crystal; space group; case; experiment; functional; remark; result
antifluorite Li₂O; -; B-on-Li substitution (BLi), substituted fraction x = 1/32; undoped Li2O (Fm-3m): band gap 8.0 eV (single crystal); vdW-DF-cx; -; "calculated width of the largest electronic gap close to EF 3.522 eV; calculated highest occupied to lowest unoccupied eigenvalue gap 3.522 eV"
V5Ru2; C2/m; (100) surface, 9.3 Å film; -; HISS; doubtful: it includes the strain energy of another functional's geometry; γ_surf 3.60 J m⁻²
ZnCdGePbAs4; C2; -; -; PBEsol; -; V/N 25.6 Å^3/atom
ordered Mg₀.₂₅Cd₀.₇₅Te; Cm; -; -; HSE06; -; V/N 35.0 Å^3/atom
MnCo3Ga2; P-3m1; neutral Co vacancy (next to 5 Ga and 3 Mn), 36-atom cell; -; SOGGA; -; "DOS within ~0.4 eV of EF 0.750 states/eV per atom; spin polarisation in the vicinity of the Fermi level 26.74 %; total magnetic moment per cell 25.93 μ_B; maximum atom-resolved spin moment 3.001 μ_B"
Fe9Al2In10; C2; -; -; PBEsol; -; "DOS within ~0.4 eV of EF 0.659 states/eV per atom; spin polarisation in the vicinity of the Fermi level -47.60 %; maximum atom-resolved spin moment 2.486 μ_B; formation energy referenced to the C2/m phases of Fe₃Al₄ and Fe₃In₄ 18.57 meV atom⁻¹"
W₃Cr; Fm3̄m; -; -; SevenNet-l3i5 (machine-learned potential); without LO-TO splitting; maximum zone-center phonon frequency (no LO-TO splitting) 147 1/cm
BaPbCu₂Te₄; Imma; -; -; HSE06; doubtful: it includes the strain energy of another functional's geometry; formation energy referenced to the P4/nmm phases of BaCuTe₂ and PbCuTe₂ -9.787 meV atom⁻¹
orthorhombic CuGeO₃; Pmma; Pt-on-Ge substitution (PtGe), substituted fraction x = 1/8; -; r2SCAN+rVV10; not the ground state; "total magnetic moment per cell 8 μ_B; maximum atom-resolved spin moment 0.707 μ_B"
HfPtGa; P6̄2c; -; -; PBEsol; -; DOS within ~0.4 eV of EF 0.348 states/eV per atom
ordered In₀.₅Al₀.₅As₀.₂₅Sb₀.₇₅; C2; Si-on-In substitution (SiIn), substituted fraction x = 1/8; -; r2SCAN; -; "a 8.751 Å; unit cell dimension b 12.39 Å; length of lattice vector c 6.228 Å; mean distance between the dopant and its 4 nearest neighbours 2.590 Å; per-atom volume change ΔV/V0 -0.964 %"
AgInHfS₃; Cmcm; (010) surface, 7.5 Å thin film; -; PBEsol; -; CBM depth below vacuum 4.09 eV
Y₅Ni₂Te; Fmmm; I-on-Te substitution (ITe), substituted fraction x = 1/4; -; HSE06; -; DOS within ~0.4 eV of EF 0.699 states/eV per atom
AuZnGe; F4̄3m; -; -; SevenNet-l3i5 (machine-learned potential); -; heat of formation -0.06 eV/atom
HfCrRuAl; F4̄3m; neutral Al vacancy (VAl), 32-atom host supercell, chemical potentials taken from the elemental phases; -; r2SCAN; -; E_f 4.92 eV
BaCuSn₂; Cmcm; (001) surface, 9.2 Å thin film; -; r2SCAN; -; "mean nearest-neighbour (NN) spacing 2.882 Å; extent of the slab's atomic coordinates along the surface normal 7.354 Å; shortest nearest-neighbor distance 2.584 Å"
MnFe₃B₄; Pmm2; Zn-on-Fe substitution (ZnFe) (site 3 of 3), substituted fraction x = 1/12; -; PET-OMat-S (machine-learned potential); -; substitution energy E_sub 2.00 eV
CoPt₂Ni₂; R3m; -; -; PBEsol; -; "transverse sound velocity vt of the polycrystalline aggregate 2.640 km/s; Debye temperature (elastic) 377.7 K"
TiRhSi; Pnma; -; -; r2SCAN; -; heat of formation -1.03 eV/atom
YbCuSb; P6₃mc; (112̄0) surface, 8.9 Å thin film; -; PBEsol; doubtful; DOS within ~0.2 eV of EF 1.712 states/eV per atom
TiCo₂Al; Imm2; -; -; HSE06; -; "DOS within ~0.2 eV of EF 0.405 states/eV per atom; mean carrier speed at the Fermi energy 4.229 10⁵ m/s"
WCu₄Al₃; P4/mmm; (110) surface, 9.7 Å thin film; -; HSE06; doubtful; DOS within ~0.2 eV of EF 0.199 states/eV per atom
UCdO4; Cmmm; (010) surface, 14.1 Å film; -; PBEsol; -; calculated band gap 1.93 eV
ordered GaP₀.₂₅As₀.₅Sb₀.₂₅; Pm; Si-on-As substitution (SiAs) (site 1 of 2), substituted fraction x = 1/8; -; PBEsol; doubtful; substitution energy E_sub 0.99 eV
LiTaCoAl; F-43m; neutral Ta-on-Li antisite, 32-atom cell, from the pure elements; -; LDA; doubtful: it includes the strain energy of another functional's geometry; E_f 2.28 eV
In5AlSb6; P-4m2; neutral In vacancy (site 1 of 3), 24-atom cell, from the pure elements; -; PBEsol; doubtful; E_f 2.28 eV
CaCuO2; Cmmm; -; -; r2SCAN; -; DOS within ~0.4 eV of EF 0.273 states/eV per atom
ordered In₀.₈Ga₀.₂Te₀.₈Se₀.₂; Imm2; -; -; PET-OMAD-S (machine-learned potential); -; heat of formation -0.30 eV/atom
In₂AlNAs₂; I4̄m2; -; -; MACE-MPA-0 (machine-learned potential); -; "polycrystalline shear modulus in the Voigt-Reuss-Hill approximation 29.59 GPa; E_VRH 78.80 GPa; c11 125.8 GPa; c12 41.69 GPa; c13 65.09 GPa; c33 106.4 GPa"
Ti₂Si; P6̄2m; (101̄0) surface, 11.8 Å thin film; -; PBEsol; -; γ_surf 2.56 J m⁻²
La₂AlSi; Pmc2₁; -; -; HISS+SOC; -; DOS within ~0.2 eV of EF 0.770 states/eV per atom
PbCd5S2Se4; Cm; neutral Pb interstitial, 36-atom cell; -; DD-PBE0+SOC; -; "calculated width of the largest electronic gap close to EF 1.086 eV; calculated highest occupied to lowest unoccupied eigenvalue gap 1.086 eV"